Calculated properties

Hf1 Mo2 Nb6, thin (001)-oriented layer, about 9 Å thick (on the ordered crystal's own axes), with Ti for the outermost Nb by PBEsol → average nearest-neighbor distance 2.662 Å, thickness excluding van der Waals radii 7.706 Å, minimum distance d_min from a substitution site to any atom in the rest of the slab 2.526 Å
(11-20)-oriented N1 Rh1 Ti2 surface [#166], 4.4 Å film by HISS → calculated bandgap energy 0.00 eV
Au1 In2 Ni5 [#139] by r2SCAN → magnetization M 0.11 μ_B/atom
ordered AlP0.5As0.5 [#5], neutral As_Al center (next to 1 As and 3 P), 36-atom cell, from the pure elements by PBEsol → defect formation enthalpy ΔHf 2.45 eV
LaPd2Au [Pmma], (001) surface, 13.7 Å film by vdW-DF → workfunction 3.44 eV
(10-10)-oriented Ga1 Rh3 Sc2 surface [#164], 11.4 Å film by r²SCAN+SOC → D(E) averaged from about 0.2 eV below to about 0.2 eV above EF 0.436 states/eV per atom
Au7 Ca3 Pd2 [#12], Sr_Ca center (20-fold site), 1 in 9 by vdW-DF-C09 → D(E) averaged from about 0.4 eV below to about 0.4 eV above EF 0.368 states/eV per atom
Ga1 P3 Se4 Y8 [#166], Te_Se center (site 2 of 2), 1 in 8 by r2SCAN → cell length a 8.146 Å, lattice constant c 20.24 Å, doped-site bond distance d_avg, averaged over the 6 nearest neighbours 3.050 Å, volumetric strain based on volume per atom 1.385 %
(110)-oriented Al1 Ca4 Zn1 surface [#123], 10.4 Å film by OFR2 (remark: doubtful: it includes the strain energy of another functional's geometry) → surface energy per unit area 0.63 J m-2
C3 Ga2 Hf5 [#12], P_C center (site 2 of 2), 1 in 9 by r²SCAN+SOC → D(E) averaged from about 0.4 eV below to about 0.4 eV above EF 0.259 states/eV per atom
As2 Ga7 N3 Sb2 [#1] by rMS-RPBEl (remark: doubtful: the gap is so narrow that the bands may be crossed or inverted) → calculated bandgap energy 0.10 eV
AuCuSeS3 [P21/m], (001) surface, 22.9 Å film by PBEsol → surface energy per unit area 0.32 J m-2